Simulation summary

[r²SCAN] K/ZnS(110) Schottky contact: interfacial energy = -1.82 J/m2
[r2SCAN with hybrid band edges] Ga0.6Mg0.4O1.11N0.12 on a GaN substrate (remark: a learned potential made the glass): hole barrier height = 0.775 eV